Simulation summary

Crystal & System & Theory & Remark & ¹⁷O quadrupole coupling constant (C_Q) [MHz] \\
\hline
non-crystalline InGaZnO$_4$ & O atom (bonded to 1 In, 1 Ga and 1 Zn; to 2 In, 1 Ga and 1 Zn without the defect; 2.47 Å from the defect) at interstitial H (charge -1; as H on metal; nearest metals In at 1.9 Å, In at 2.2 Å, Ga at 2.6 Å, Ga at 2.6 Å and Zn at 2.8 Å) & LAK on r2SCAN geometries & such values missed their lab check; a learned potential made the glass; usually not the lowest form at this charge & 3.92 \\